## tetragonal HfO<sub>2</sub> (100)/Bi<sub>12</sub>GeO<sub>20</sub> (110) stack
r2SCAN+rVV10 with HSE06 band edges results
band offset VBM(film) − VBM(substrate): -0.406 eV
band offset CBM(film) − CBM(substrate): 2.53 eV

## tetragonal HfO<sub>2</sub> (101)/cubic ZrO<sub>2</sub> (111) stack
r2SCAN+rVV10 with HSE06 band edges results
band offset VBM(film) − VBM(substrate): -0.322 eV
band offset CBM(film) − CBM(substrate): 0.987 eV

## TlAgTe (001)/Nb<sub>2</sub>O<sub>5</sub> (100) stack
r2SCAN+rVV10 with HSE06 band edges results
band offset VBM(film) − VBM(substrate): 3.72 eV
band offset CBM(film) − CBM(substrate): 0.494 eV

## Si (100)/K<sub>2</sub>Pt (111) stack
r2SCAN+rVV10 with HSE06 band edges results
band offset VBM(film) − VBM(substrate): 0.997 eV
band offset CBM(film) − CBM(substrate): 0.288 eV

## Na<sub>4</sub>OI<sub>2</sub> (001)/ZrSiO<sub>4</sub> (110) stack
r2SCAN+rVV10 with HSE06 band edges results
band offset VBM(film) − VBM(substrate): 3.57 eV
band offset CBM(film) − CBM(substrate): 0.808 eV

## CsO (011)/GeSe (100) stack
r2SCAN+rVV10 with HSE06 band edges results
band offset VBM(film) − VBM(substrate): 0.412 eV
band offset CBM(film) − CBM(substrate): 2.31 eV

## LaSF (101)/SrTiO<sub>3</sub> (100) stack, fit 2
r2SCAN+rVV10 with HSE06 band edges results
band offset VBM(film) − VBM(substrate): 0.773 eV
band offset CBM(film) − CBM(substrate): -0.209 eV

## MgSiN<sub>2</sub> (010)/BaMoO<sub>4</sub> (101) stack
r2SCAN+rVV10 with HSE06 band edges results
band offset VBM(film) − VBM(substrate): 2.44 eV
band offset CBM(film) − CBM(substrate): 2.51 eV